DFT results

Q: What does the study of a defect in HSE06 (on r2SCAN's structures) give for Si on B's site in Na2Sc2B2TeO10 (P21/c)?
A: The defect's acceptor level by HSE06, above the valence-band top is 3.39 eV, the defect's deepest level by HSE06, from the nearer band edge is 1.88 eV and the dopant donor level below the conduction-band bottom, by HSE06 is 1.88 eV.

Task: estimate the band alignment in G0W0 (on r2SCAN's bands) result for the (010) surface of Pr(CN2)F (Cmcm) (remark: about 1.6 eV less on a face of like energy; 4f levels left out).
Answer: ionisation energy by G0W0 at the most stable face 7.87 eV and electron affinity by G0W0 at the most stable face 2.73 eV

Q: What does r2SCAN+rVV10 give for Cu2CrSe4 (P-42m, no. 111)?
A: The density is 5.27 g/cm³, the energy above competing phases is 152 meV/atom and the cohesive energy is 3.55 eV/atom.

Q: What does r²SCAN give for He_i in Gd3Y5O12 (P1, no. 1)?
A: The binding energy of one added He atom is -0.63 eV, the volume that one added He atom takes up is 2.0 Å³ and the change of the cell's net moment with one He atom added is 0.00 μB.

Task: estimate the band alignment (HSE06, as a correction to r2SCAN+rVV10) result for the (110) surface of Ca5In2Sb6 (Pbam) (remark: about 1.0 eV less on a face of like energy).
Answer: margin for making hydrogen at pH 7 by HSE06 1.08 eV

Q: What does r2SCAN+rVV10 give for AgCd2AlS4 (I-42m)?
A: The elongation of the equilibrium shape is 1.06, the flatness of the equilibrium shape is 1, the share of the equilibrium shape on its main form of face is 44 %, the mean surface energy of the equilibrium shape is 0.651 J/m², the formation energy of a 5 nm particle is -0.730 eV per atom and the sphericity of the equilibrium shape is 0.94.

Task: estimate the r2SCAN+rVV10 result for Hf2Pb (I4/mmm) (no spin).
Answer: shear modulus 30.1 GPa and Young's modulus 82.8 GPa

Q: What does PBE0 give for AlTa2O6 (P4_2/mnm, no. 136)?
A: The net magnetic moment is 0.00 μB per atom.

Task: estimate the r²SCAN result for Sc4Co3Ru (P4/mmm, no. 123).
Answer: formation energy -0.37 eV per atom

Q: What does HSE give for Cd4Te2SeS (I-4)?
A: The calculated least direct gap is 1.55 eV.

Task: estimate the r²SCAN result for LaIr4In6 (P-6m2, no. 187).
Answer: net magnetic moment 0.00 μB per atom

Q: What does HSE give for ZnHfO3 (R-3, no. 148)?
A: The calculated least direct gap is 5.99 eV.